Calculated properties

Within PBEsol, wurtzite GaN with 4.17% B on the cation sublattice ((0001) film, in-plane biaxial strain +2%, a single quasi-random Ga46B2N48 configuration) (remark: not checked against measurements) is found to have a longitudinal sound speed along c at open circuit of 7.84 km/s.
Within r2SCAN+rVV10, the coincidence interface of NiAl(110) with Si-terminated 3C-SiC(111) (10:14 heterointerface supercell, azimuthal angle 10.9°, misfit strain of 1.4% and -0.6% accommodated in SiC) (remark: not checked against measurements; an idealized interface) is found to have a work of cleaving inside the NiAl, leaving its interfacial layer attached of 3.90 J/m².
CH3C(O)CHC(CH2)O adsorbed on the (111) facet of NiSi2 with Si as the terminating layer was studied in optB88-vdW//rev-vdW-DF2 (remark: the same calculation in rev-vdW-DF2 missed its lab check), where its formation energy (against CH4(g), H2O(g) and H2(g)) equals 4.03 eV.
Butanethiol adsorbed on α-cristobalite SiO2(101) slab terminated with OCH3 at 4.9 groups/nm² (1.63 nm² supercell) was studied in transition-state theory on r2SCAN+rVV10 (remark: not checked against measurements), where its log10 of the rate constant of molecular desorption in s⁻¹ (150 °C) equals 12.3.
CCCC* dissociation to CCC* and C* over Si-terminated tetragonal MoSi2 (112) was studied in r2SCAN+rVV10//rev-vdW-DF2 (remark: not checked against measurements; the surface itself rearranges), where its reaction energy (each species adsorbed separately) equals 0.26 eV.
the gas-phase silylation Ru(C2H5)Cp(CO)2 + Si2H6 → Ru(SiH3)Cp(CO)2 + SiH3CH2CH3 was studied in transition-state theory with Eckart tunneling on PBE0-D3(BJ)//ωB97X-D3(BJ) (remark: not checked against measurements; part of the path wasn't followed, so the barrier may be higher), where its log10 of the rate constant in cm³ molecule⁻¹ s⁻¹ (100 °C, high-pressure limit) equals -39.2, its log10 of the rate constant in cm³ molecule⁻¹ s⁻¹ (200 °C, high-pressure limit) equals -34.2, its log10 of the rate constant in cm³ molecule⁻¹ s⁻¹ (300 °C, high-pressure limit) equals -30.9 and its log10 of the rate constant in cm³ molecule⁻¹ s⁻¹ (400 °C, high-pressure limit) equals -28.5.
AlPt3 [P4/mbm, #127] (DFT-r2SCAN optimised crystal structure) was studied in PBEsol, where its mean Fermi velocity equals 3.99 ×10⁵ m/s.
Within r2SCAN-D4//ωB97X-D3(BJ), the gas-phase ion-pair dissociation e⁻ + GaCl2(NSi2H6) → GaCl(NSi2H6)⁺ + Cl⁻ + e⁻ (remark: not checked against measurements) is found to have a thermochemical threshold energy at 0 K of 8.06 eV.
Within ωB97M-V//PBE0-D3(BJ), the gas-phase reaction cyclo[CH2CH2CH2CH2CHCH] → cyclo[CH2CH2CHCH2CHCH] + H (remark: not checked against measurements) is found to have a reaction enthalpy at 298 K of 410.9 kJ/mol.
Ni_Mo in free-standing monolayer 2H-MoS2 was studied in rev-vdW-DF2, where its most stable charge with Fermi level in mid gap equals 0.00 e.
Within ωB97M-V//ωB97X-D3(BJ), the dissociation of WClBr into WBr and Cl in the gas phase (remark: not checked against measurements; a ground state's spin is unsure) is found to have a bond dissociation energy at 0 K of 4.55 eV.
Within PBEsol, a single W adatom on Mo(110) under 3% of biaxial tension (remark: the same calculation in r2SCAN+rVV10 missed its lab check on metal adatoms) is found to have an adsorption energy from the free atom (negative if bound) of -7.456 eV.
vacancy-compensated Nd-doped Pca2₁ HfO2, Nd on 18.8% of cation sites and vacancies on 4.69% of O sites (0 GPa, Hf26Nd6O61 quasirandom supercell, single configuration, single domain, 1-axis on the long axis, 3-axis on the polarization vector as defined from cubic fluorite) was studied in r2SCAN+rVV10 (remark: not checked against measurements; the polar phase is strongly distorted), where its elastic constant C11 equals 354 GPa, its elastic constant C22 equals 366 GPa, its elastic constant C33 equals 363 GPa, its elastic constant C23 equals 136 GPa, its elastic constant C13 equals 121 GPa and its elastic constant C12 equals 137 GPa.
the TS of the silylation InCl3(g) + SiH4(g) → In(SiH3)Cl2(g) + HCl(g) (singlet reaction channel) was studied in ωB97X-D3(BJ), where its In-Cl distance (breaking bond) equals 2.55 Å, its In-Cl Mayer bond order (breaking bond) equals 0.54, its H-Si distance (breaking bond) equals 1.91 Å, its H-Si Mayer bond order (breaking bond) equals 0.31, its In-Si distance (forming bond) equals 2.70 Å and its In-Si Mayer bond order (forming bond) equals 0.58.
Within one-shot HSE06 on r2SCAN+rVV10 orbitals and geometries, a freestanding (001)-oriented monoclinic ZrO2 (P21/c) thin film with a thickness of 4 cation layers (2 O per face in a 27 Å² surface unit cell, each replaced with 2 F) (remark: not checked against measurements; the k-mesh can miss a band edge) is found to have an electron affinity (from the bulk band edge, mean of both faces) of 4.76 eV.
The band of the bend of OH bonded to two Al (the 2nd highest in wavenumber of 3 such; 2 modes per cell) at the reacting site before the step O-H* + O-HfCl3* → (O)2HfCl2* + HCl (earlier: HfCl4 binds at O-H and loses Cl as HCl) on hydroxyl-covered (0001) face of alpha-Al2O3 with 15.3 bridged OH groups/nm² (cell area 1.4 nm²) was studied in r2SCAN+rVV10 (remark: such values missed their lab check in r2SCAN+rVV10), where its harmonic wavenumber of the band's lowest mode equals 852 cm-1, its harmonic wavenumber of the band's highest mode equals 876 cm-1, its harmonic wavenumber (as seen by a field normal to the surface) equals 874 cm-1 and its harmonic wavenumber (as seen by a field parallel to the surface) equals 853 cm-1.
Substitutional Si in hcp elemental ruthenium was studied in r²SCAN (remark: the same calculation in PBEsol missed its lab check), where its relaxation volume equals -1.0 Å³, its slope of the formation energy with tensile biaxial strain in the (001) plane equals 52 meV/% and its slope of the formation energy with tensile strain under uniaxial stress along [100] equals 19 meV/%.
An In atom (bonded to 5 O and 1 H; to 6 O without the defect; 2.00 Å from the defect) at an O vacancy holding one H (charge -1; as H on metal; the missing O was bonded to 3 In; nearest metals In at 1.5 Å, In at 2.2 Å, Ga at 2.5 Å, In at 2.7 Å and In at 3.5 Å) in a-In–Ga–Zn–O with cation ratio In:Ga:Zn = 3:1:2 was studied in HSE06 on r2SCAN geometries (remark: such values missed their lab check, which had only other elements; a learned potential made the glass; it may ionize in a larger cell; metals trap two of the electrons, and in HSE06 such forms are almost never as stable as charge +1; includes a lasting rearrangement of the glass), where its quadrupole coupling C_Q of ¹¹⁵In equals 155 MHz.
Within optB88-vdW//r2SCAN+rVV10, an inhibitor layer of pentanenitrile (bound by BuCN → C5H8N* + ½ H2) on clean TiN(100) (1.78 nm² supercell) (remark: r2SCAN+rVV10 missed its lab check on layers' densities and losses) is found to have a reaction energy per added molecule (from 0 to 0.6 per nm²) of -1.12 eV, a reaction energy per added molecule (from 0.6 to 1.1 per nm²) of -1.21 eV, a reaction energy per added molecule (from 1.1 to 1.7 per nm²) of -1.22 eV, a reaction energy per added molecule (from 1.7 to 2.2 per nm²) of -1.37 eV, a reaction energy per added molecule (from 2.2 to 2.8 per nm²) of -1.17 eV and a reaction energy per added molecule (from 2.8 to 3.4 per nm²) of -0.52 eV.
the gas-phase protolysis MoH2Cp2 + N2H4 → MoH2(NH2NH)Cp + CpH was studied in ωB97X-D3(BJ), where its reaction entropy at 298 K and 1 bar equals 29.2 J/(mol K) and its zero-point contribution to the reaction enthalpy equals -7.2 kJ/mol.
wurtzite Al0.67Sc0.33N with Si on 8.33% of the cation sites and C on 8.33% of the anion sites (stress-free, one quasi-random Al28Sc16Si4C4N44 cell) was studied in r²SCAN, where its longitudinal sound speed along c at open circuit equals 8.94 km/s.
the pre-reaction complex of the gas-phase oxidative addition Ru(CO)4 + HI → RuHI(CO)4 (multiplicity = 1) was studied in r2SCAN-D4//ωB97X-D3(BJ) (remark: not checked against measurements), where its enthalpy at 298 K relative to the separated reactants equals -48.5 kJ/mol.
Hf-site Ni in monoclinic hafnium(IV) oxide (charge -2, spin 1, about C1 symmetry, nucleus: O with 2 Hf at 1.99 to 2.01 Å and 1 Ni at 2.05 Å, 2.05 Å from the atom with the most spin) was studied in PBEsol on HSE06 geometries (remark: the sign means little, as η is near 1), where its quadrupole coupling eQVzz/h of ¹⁷O equals -1.48 MHz.
The reaction Si-O + HF → Si-F + H-O of one molecule with one Si-O bond in Hf2Si2O5N2 (amorphous) (at one 1.64 Å bond picked for a low transition state and for a low product, with the attacked Si bonded to 3 O and 1 N, and the leaving O to 1 Si and 2 Hf at angles of 90° and 138° to the bond) was studied in transition-state theory on r2SCAN+rVV10 (remark: not checked against measurements; a learned potential made the glass; other bonds change too; the search is unsure in glasses with a metal; rough, as the saddle's unstable mode wasn't resolved; the attacked bond doesn't fully break; no tunnelling or back reaction), where its log10 of the rate constant in s⁻¹ (once the molecule is beside the bond, 400 °C) equals 12.0, its log10 of the rate per bond in s⁻¹ (in equilibrium with the gas at 1 bar, 400 °C) equals 9.0, its log10 of the rate constant in s⁻¹ (once the molecule is beside the bond, 900 °C) equals 12.2 and its log10 of the rate per bond in s⁻¹ (in equilibrium with the gas at 1 bar, 900 °C) equals 7.5.